Simulation summary

MgGe2O5 (P-1), Cr on Mg's site, in the growth that favours it most
functional: r2SCAN with HSE06 band edges
remark: further charges may be stable
formation energy with Fermi level at valence band top (charge +4): -3.82 eV
formation energy with Fermi level at valence band top (charge +3): -3.96 eV
formation energy with Fermi level at valence band top (charge +2): -3.40 eV
formation energy with Fermi level at valence band top (charge +1): -2.66 eV
formation energy with Fermi level at valence band top (charge 0): 1.32 eV